1. Ag2Cu4Al [Imm2]: EAM (force field) (remark: doubtful: it relaxed to a cell whose proportions differ from the given one's by over 8%; without LO-TO splitting) highest phonon wavenumber at q = 0 (without LO–TO splitting) 259 cm-1
2. TiTaRh5Pt [Pmm2]: DFT (PBEsol) (remark: without LO-TO splitting) highest phonon wavenumber at q = 0 (without LO–TO splitting) 245 cm-1
3. Mg2GeSiP4 [I-4]: PET-OMat-S (machine-learned potential) (remark: without LO-TO splitting) highest phonon wavenumber at q = 0 (without LO–TO splitting) 450 cm-1
4. Ta2W3Ru4 [P-3m1]: DFT (PBEsol) (remark: without LO-TO splitting) highest phonon wavenumber at q = 0 (without LO–TO splitting) 193 cm-1
5. Mg5FeNi2O8 [P4/mmm]: DFT (PBEsol) (remark: not the ground state; without LO-TO splitting) highest phonon wavenumber at q = 0 (without LO–TO splitting) 535 cm-1
6. Ga3Sc4BN8 [P3m1]: PET-OMat-S (machine-learned potential) (remark: without LO-TO splitting) highest phonon wavenumber at q = 0 (without LO–TO splitting) 1079 cm-1
7. Ta5NbC3 [P31m]: DFT (PBEsol) (remark: without LO-TO splitting) highest phonon wavenumber at q = 0 (without LO–TO splitting) 683 cm-1
8. Ni3AgCu2Al2 [Pmmm]: DFT (PBEsol) (remark: without LO-TO splitting) highest phonon wavenumber at q = 0 (without LO–TO splitting) 317 cm-1
9. Sc2AsSb [P4/mmm]: MACE-MPA-0 (machine-learned potential) (remark: without LO-TO splitting) highest phonon wavenumber at q = 0 (without LO–TO splitting) 251 cm-1
10. Sr3In2SnGe [Imm2]: PET-OMat-S (machine-learned potential) (remark: without LO-TO splitting) highest phonon wavenumber at q = 0 (without LO–TO splitting) 184 cm-1
11. MgCdSnPbS4 [I-4]: PET-OMat-S (machine-learned potential) (remark: without LO-TO splitting) highest phonon wavenumber at q = 0 (without LO–TO splitting) 282 cm-1
12. WPdNi6 [P4/mmm]: EAM (force field) (remark: without LO-TO splitting) highest phonon wavenumber at q = 0 (without LO–TO splitting) 295 cm-1
13. Sr2LuSbO6 [C2/m]: MACE-MPA-0 (machine-learned potential) (remark: without LO-TO splitting) highest phonon wavenumber at q = 0 (without LO–TO splitting) 732 cm-1
14. Bi4SnS4 [C2/m]: PET-OMat-S (machine-learned potential) (remark: without LO-TO splitting) highest phonon wavenumber at q = 0 (without LO–TO splitting) 235 cm-1
15. Ir2PtCu [P4/mmm]: rVV10 (remark: without LO-TO splitting) highest phonon wavenumber at q = 0 (without LO–TO splitting) 226 cm-1
16. Ti2PSn [P6_3/mmc]: DFT (PBEsol) (remark: without LO-TO splitting) highest phonon wavenumber at q = 0 (without LO–TO splitting) 431 cm-1
17. In3Al2PSb4 [C2]: MACE-MPA-0+D3(BJ) (machine-learned potential) (remark: without LO-TO splitting) highest phonon wavenumber at q = 0 (without LO–TO splitting) 407 cm-1
18. HfAlCN [P3m1]: MACE-MPA-0 (machine-learned potential) (remark: without LO-TO splitting) highest phonon wavenumber at q = 0 (without LO–TO splitting) 600 cm-1
19. Ti4N3 [R-3m]: PET-MAD-S 1.6 (machine-learned potential) (remark: without LO-TO splitting) highest phonon wavenumber at q = 0 (without LO–TO splitting) 570 cm-1
20. CsBaAs [P-62m]: DFT (PBEsol) (remark: without LO-TO splitting) highest phonon wavenumber at q = 0 (without LO–TO splitting) 149 cm-1
21. MgHg2Zn3Te6 [Pmm2]: PET-OMat-S (machine-learned potential) (remark: without LO-TO splitting) highest phonon wavenumber at q = 0 (without LO–TO splitting) 272 cm-1
22. Sn4Pb2S3Te3 [P2/m]: SevenNet-l3i5 (machine-learned potential) (remark: without LO-TO splitting) highest phonon wavenumber at q = 0 (without LO–TO splitting) 220 cm-1
23. Pd5AuSb [P4/mmm]: DFT (PBEsol) (remark: without LO-TO splitting) highest phonon wavenumber at q = 0 (without LO–TO splitting) 223 cm-1
24. BaMg2Si2O7 [C2/c]: rigid-ion Morse (force field) (remark: without LO-TO splitting) highest phonon wavenumber at q = 0 (without LO–TO splitting) 952 cm-1
25. C8H12N4 [P-1], at 1 GPa: rVV10 (remark: without LO-TO splitting) highest phonon wavenumber at q = 0 (without LO–TO splitting) 3086 cm-1
26. Y2TeS [R-3m]: hybrid DFT (HSE06) (remark: without LO-TO splitting) highest phonon wavenumber at q = 0 (without LO–TO splitting) 315 cm-1
27. Ta4MoIr3 [I4/mmm]: DFT (PBEsol) (remark: without LO-TO splitting) highest phonon wavenumber at q = 0 (without LO–TO splitting) 226 cm-1
28. MnRu2PtNi4 [P4/mmm]: MACE-MPA-0 (machine-learned potential) (remark: without LO-TO splitting) highest phonon wavenumber at q = 0 (without LO–TO splitting) 216 cm-1
29. Sr4Zn [I4/mmm]: DFT (PBEsol) (remark: without LO-TO splitting) highest phonon wavenumber at q = 0 (without LO–TO splitting) 113 cm-1
30. TaRhCoZn [I-4m2]: SevenNet-0 (machine-learned potential) (remark: without LO-TO splitting) highest phonon wavenumber at q = 0 (without LO–TO splitting) 182 cm-1
31. Hf2Al [Cmcm]: MACE-MPA-0 (machine-learned potential) (remark: without LO-TO splitting) highest phonon wavenumber at q = 0 (without LO–TO splitting) 205 cm-1
32. niobyl arsenate [P4/nmm]: PET-MAD-S 1.6 (machine-learned potential) (remark: without LO-TO splitting) highest phonon wavenumber at q = 0 (without LO–TO splitting) 996 cm-1